1. Co3Al2Si [P4/mmm]: GGA-PBEsol (remark: without LO-TO splitting) highest zone-center phonon 398 cm⁻¹
2. Fe2Al [P-3m1]: r²SCAN (remark: without LO-TO splitting) highest zone-center phonon 324 cm⁻¹
3. CaMnNiP2 [I-4m2]: r²SCAN (remark: doubtful: it relaxed to a cell whose proportions differ from the given one's by over 8%; without LO-TO splitting) highest zone-center phonon 408 cm⁻¹
4. PbCdSnTe3 [Imm2]: GGA-PBEsol (remark: without LO-TO splitting) highest zone-center phonon 117 cm⁻¹
5. In3Ga2P5 [I-4m2]: PET-OMAD-S (machine-learned potential) (remark: without LO-TO splitting) highest zone-center phonon 349 cm⁻¹
6. LaRh2NiGa4 [R-3m]: GGA-PBEsol (remark: without LO-TO splitting) highest zone-center phonon 221 cm⁻¹
7. LaZnRhGe2 [I-4m2]: GGA-PBEsol (remark: without LO-TO splitting) highest zone-center phonon 220 cm⁻¹
8. Hf2Au8Zn [Immm]: PET-OMat-S (machine-learned potential) (remark: without LO-TO splitting) highest zone-center phonon 210 cm⁻¹
9. V4Ru4Ir5 [I4/m]: PET-MAD-S 1.6 (machine-learned potential) (remark: without LO-TO splitting) highest zone-center phonon 298 cm⁻¹
10. Ca2AgGa5 [Cmcm]: PET-MAD-S 1.6 (machine-learned potential) (remark: without LO-TO splitting) highest zone-center phonon 227 cm⁻¹
11. Ta4Ir5Zn [P4/mmm]: GGA-PBEsol (remark: without LO-TO splitting) highest zone-center phonon 222 cm⁻¹
12. ScNi8P2 [C2/m]: MACE-MPA-0 (machine-learned potential) (remark: without LO-TO splitting) highest zone-center phonon 418 cm⁻¹